Calculated properties

At the r²SCAN level, Cr5Rh6Ir (Immm) shows an absolute value of the spin moment μS at the Rh site (SOC included) of 0.10 μB and an absolute value of the spin moment μS at the Ir site (SOC included) of 0.57 μB. According to r²SCAN+rVV10, La4ThP5 (I4/m) has an electric field gradient (EFG) Vzz at lanthanum nuclei of 1.85 ×10²¹ V/m², a lanthanum electric field gradient (EFG) asymmetry parameter of 0.15, an absolute value of the nuclear quadrupole coupling constant of lanthanum of 9.20 MHz, a highest nuclear quadrupole resonance frequency of lanthanum of 1.97 MHz, an electric field gradient (EFG) Vzz at thorium nuclei of 9.75 ×10²¹ V/m² and a thorium electric field gradient (EFG) asymmetry parameter of 0.00. According to r²SCAN, Ti6MoGa (P-6m2) has a plasma frequency of 3.06 eV, a r.m.s. Fermi speed of 2.54 ×10⁵ m/s, a bulk resistivity × electron mean free path of 14.5 ×10⁻¹⁶ Ω m², a minimum unscreened plasma frequency of 2.47 eV, a ħω_p (max) of 3.32 eV and a product of resistivity and electron mean free path along the most favourable axis of 13.1 ×10⁻¹⁶ Ω m². At the r²SCAN level, Zn4Ga5Al2 (C2/m) shows an Im ε_inter at ħω = 3 eV of 11 and an Im ε_inter at ħω = 5 eV of 2.0. According to r²SCAN, KGdO2 (R-3m) has an in-plane (ab) hole effective mass of 2.5 m₀ and a hole effective mass along the c axis of 30 m₀. According to r²SCAN+rVV10, In4BiTe2 (I41/amd) has an In–Te nearest-neighbor distance of 3.09 Å and an In–Bi nearest-neighbor distance of 3.11 Å. At the HSE06 level, CdAu2F8 (P4/mcc) shows a calculated electronic band gap of 3.95 eV. According to r²SCAN+U+rVV10, K2CaMnI6 (R-3) has a formation energy per atom of -1.44 eV per atom.